DFT results

Within r²SCAN, Nd4N2Se3 in C2/c is found to have a dNN(Nd–N) of 2.32 Å and a dNN(Nd–Se) of 3.01 Å.
DyRh3C in Pm-3m was studied in r²SCAN, where its dNN(Rh–C) equals 2.07 Å and its dNN(Dy–Rh) equals 2.93 Å.